Task: estimate the r2SCAN+rVV10 result for a slab model of the antipolar orthorhombic Pbca ZrO2 (211) surface (free-standing, 5 cation layers) (indexed on a 10.1 × 5.3 × 5.1 Å cell, with 8 H2O taken up on each face per 91 Å² cell) (remark: this method missed its lab check).
Answer: surface energy (mean of both faces, relative to the crystal and free H2O at 0 K) -0.28 J/m2 and energy change from the bare film (per H2O taken up, negative if favorable) -1.252 eV

Q: What does one-shot HSE06 on r2SCAN+rVV10 orbitals and geometries give for an isolated slab with 8 metal-atom layers built from bulk P42/nmc Hf0.5Zr0.5O2 in the (100) orientation (indexed on a 3.6 × 3.6 × 5.2 Å cell, Hf and Zr in alternate planes, with 2 × (O replaced by 2 F) on each face per 37 Å² cell) (remark: not checked against measurements; it may have no barrier to the lower form; only metastable)?
A: The surface energy (mean of both faces, relative to the crystal and free HF and H2O at 0 K) is -0.46 J/m2 and the energy relative to the bulk monoclinic (P21/c) phase and free HF and H2O at 0 K is -8.7 meV per cation.

Q: What does LDA on r2SCAN+rVV10 geometries give for a freestanding (111)-oriented HfO2 thin film 2 cation layers thick, cut from the ferroelectric orthorhombic Pca2_1 phase (polar axis c, with 4 H2O taken up on each face and 1 × (H⁺ taken off on the positive face and H⁺ added on the negative face) per 45 Å² cell) (remark: not checked against measurements)?
A: The surface energy (mean of both faces, relative to the crystal and free H2O at 0 K) is -0.72 J/m2, the energy relative to the bulk monoclinic (P21/c) phase and free H2O at 0 K is -456.4 meV per cation, the energy of the crystal that it was cut from relative to the bulk monoclinic (P21/c) phase is 48.6 meV per cation and the energy change from the bare film (per cell, taking up H2O, negative if favorable) is -12.594 eV.